* monoclinic NiAs2 (space group C2/c), uniaxially strained by +3% along [001]: DFT (PBEsol) (remark: without LO-TO splitting) top zone-centre optical mode 305 cm-1
* orthorhombic NiCoSi2 (space group Pmn21), +2% isotropic strain within the (001) plane: DFT (PBEsol) lattice strain Δd/d0 of the (001) planes -1.763 %
* beta-Si3N4, uniaxially strained by +1% along [1-100]: DFT (PBE) strain-induced change in total energy 1.010 meV/atom, tension-positive uniaxial stress 3.180 GPa
* hexagonal Cu2Sc (space group P6/mmm), external pressure of 3 GPa: DFT (r2SCAN) (remark: without LO-TO splitting) top zone-centre optical mode 236 cm-1
* trigonal AlScYN3 (space group P3m1): DFT-LDA (remark: doubtful: it includes the strain energy of another functional's geometry) E_f -1.9 eV/atom
* GaFe3O6 (space group R3): DFT (PBEsol) maximum local spin moment 3.688 Bohr magnetons
* monoclinic ordered In0.75Al0.25N (space group C2/m), uniaxially strained by +1% along [010]: GFN1-xTB (tight binding) average volume per atom 13 A^3/atom
* orthorhombic NbBiPb2O6 (space group Amm2), -1% isotropic strain within the (010) plane: DFT (PBE) average volume per atom 18 A^3/atom
* TaNbP2 (space group C2), C2 order: DFT (PBEsol) calculated electronic band gap 0.0 eV
* rhombohedral HgAsSe2 (space group R-3m): DFT (PBE) electronic density of states near the Fermi level (within about 0.2 eV) 0.484 states/eV per atom, average band velocity magnitude at EF 6.988 10⁵ m/s
* TaSi5C6 (space group P3m1), -0.8% biaxial strain in the (11-20) plane: DFT (r2SCAN) a 3.103 Å, c lattice constant 15.51 Å, crystal density 5.021 g/cc, average distance from each atom to its closest neighbor 1.896 Å, shortest Si–neighbor distance in the first coordination shell 1.871 Å, longest Si–X distance (X = first-shell neighbor) 1.905 Å
* rhombohedral Ni3Zn2O5 (space group R-3m), without spin polarization: DFT (PBEsol) calculated electronic band gap 0.0 eV